{"compound": "monoclinic B4C", "space_group": "Cm", "system": "sodium at an interstitial site", "method": "r2SCAN meta-GGA", "distance between Na and its nearest neighbor C in the +1 charge state [Å]": 1.91}